Calculated properties

PBEsol + Landauer transport run on fcc Ir Σ9 (114)[1-10] symmetrical tilt grain boundary containing Ru, Ir-site substitution, solute areal density 0.8 nm⁻² (remark: the same calculation in r2SCAN missed its lab check on pure metals' clean boundaries; a lower structure may exist; the solute hardly binds there; the solute's site lies off the boundary plane; may not be converged) finished: solute-induced increase in specific grain boundary resistance = 0.002 fΩ m², ASR (area-specific resistance) = 0.545 fΩ m², mean electron reflectivity = 52.9 %, area-normalized Landauer conductance = 0.9708 ×10¹⁵ S/m²
r²SCAN + Landauer transport run on Ag at the (11-23)[1-100] symmetric tilt grain boundary in hcp Ru, substituting for Ru, 1.21 solute atoms per nm² (remark: this method missed its lab check on pure metals' clean boundaries; may not be converged) finished: solute-induced increase in specific grain boundary resistance = 0.019 fΩ m², ASR (area-specific resistance) = 0.669 fΩ m², mean electron reflectivity = 53.8 %, area-normalized Landauer conductance = 0.8046 ×10¹⁵ S/m²
LAK + Landauer transport run on fluorine-containing Σ = 7 (321)[-111] symmetrical tilt boundary in face-centred cubic Cu, Cu-site substitution, solute areal density 4.18 nm⁻² (remark: the same calculation in r2SCAN missed its lab check on pure metals' clean boundaries; may not be converged) finished: solute-induced increase in specific grain boundary resistance = 0.47 fΩ m², ASR (area-specific resistance) = 0.632 fΩ m², mean electron reflectivity = 41.9 %, area-normalized Landauer conductance = 0.6628 ×10¹⁵ S/m²
PBEsol + Landauer transport run on Mg-decorated Σ3(111)/[1-10] coherent twin GB in fcc-Rh, Rh-site substitution, solute areal density 3.2 nm⁻² (remark: the same calculation in r2SCAN missed its lab check on pure metals' clean boundaries; may not be converged) finished: solute-induced increase in specific grain boundary resistance = 0.221 fΩ m², ASR (area-specific resistance) = 0.299 fΩ m², mean electron reflectivity = 39.7 %, area-normalized Landauer conductance = 1.329 ×10¹⁵ S/m²
PBEsol + Landauer transport run on Cu at the Σ5 (310)[001] symmetric tilt grain boundary in bcc W, substituting for W, 6.3 solute atoms per nm² (remark: the same calculation in r2SCAN missed its lab check on pure metals' clean boundaries; the solute changed the boundary's structure; the functionals differ widely on the added resistance; may not be converged) finished: solute-induced increase in specific grain boundary resistance = 0.19 fΩ m², ASR (area-specific resistance) = 1.21 fΩ m², mean electron reflectivity = 53.6 %, area-normalized Landauer conductance = 0.4411 ×10¹⁵ S/m²